Calculated properties

η-Fe5Si3, Sb incorporated on the Fe sublattice (SbFe) (15-fold site), substitution level 1/20 | r2SCAN+rVV10 (remark: doubtful) | net spin moment of the cell: 33.48 μB
Au4In4Te7Se (Cm) | LAK (remark: doubtful: it includes the strain energy of another functional's geometry) | formation energy: -0.4 eV/atom
LuPtP (P-6m2), (11-20) surface, 6.1 Å film | r²SCAN | density of states within about 0.2 eV of the Fermi level: 0.296 states/eV per atom
Fe2CoPt3Ni2 (Pmmm), Ru incorporated on the Fe sublattice (RuFe), substitution level 1/8 | SOGGA (remark: doubtful: it includes the strain energy of another functional's geometry) | substitution energy: 1.1 eV
Zr2PdS4 (I41/amd) | r2SCANh | calculated widest gap near the Fermi level: 0.254 eV | calculated gap between filled and empty levels: 0.254 eV
AgCrP2S6 (P2/c), sheet, 2 layers | DFT-LDA (remark: not the ground state) | magnetic moment: 0.3 μB/atom
BaNi2SnSb (P4/nmm), (1 0 0)-oriented surface, d_slab = 4.5 Å | BEEF-vdW | work function: 3.6 eV
MgSc2Mn (P4/mmm) | DFT-LDA (remark: doubtful: it includes the strain energy of another functional's geometry) | formation energy: 0.0 eV/atom
Mg2Cd3S4Se (Imm2) | HSE03 | calculated band gap: 2.4 eV
AgCu9 (P4/m) | r2SCAN+D3(BJ) (remark: doubtful: it includes the strain energy of another functional's geometry) | formation energy: 0.1 eV/atom
GdAl2Si2 (P-3m1), (11-20)-oriented surface, d_slab = 8.3 Å | GGA-PBEsol | calculated band gap: 0.0 eV
CaAgRhH6 (F-43m), In substituting for Ca, 1 in 8 | r²SCAN | calculated widest gap near the Fermi level: 2.223 eV | calculated gap between filled and empty levels: 0.000 eV